r2SCAN+rVV10 with HSE06 band edges predicts that a SrMg₂Bi₂(101̄1) (P3̄m1)/Xe(111) (Fm3̄m) stack has a valence band offset of the film with respect to the substrate of 4.81 eV and a conduction band offset of the film with respect to the substrate of -1.60 eV.

r2SCAN+rVV10 with HSE06 band edges gives a HfSiO₄(100) (I4₁/amd)/Y₂Ge₂O₇(100) (P4₃2₁2) stack a valence band offset of the film with respect to the substrate of 0.250 eV and a conduction band offset of the film with respect to the substrate of 1.71 eV.

r2SCAN+rVV10 with HSE06 band edges predicts that R3c BiFeO3(11-20) on Pnma Sb2S3(100) has a valence band offset of the film with respect to the substrate of -1.20 eV and a conduction band offset of the film with respect to the substrate of 0.390 eV.

r2SCAN+rVV10 with HSE06 band edges gives a SiGe(110) (F4̄3m)/BaMg₂P₂(0001) (P3̄m1) stack a valence band offset of the film with respect to the substrate of 1.22 eV and a conduction band offset of the film with respect to the substrate of 0.467 eV.